[optB88-vdW] trigonal Pb₄CGe₃ (P3m1, #156): DOS within ~0.2 eV of EF = 0.376 states/eV per atom